Computed values

substitutional nitrogen impurity (N_O) in low-density (4.75 g cm⁻³) amorphous InGaZnO4 | DFT-r2SCAN (remark: a learned potential made the glass; not checked against measurements, and a related check on crystals missed; a single hole may be bound too weakly) | standard deviation over sites of the effective correlation energy U 0.56 eV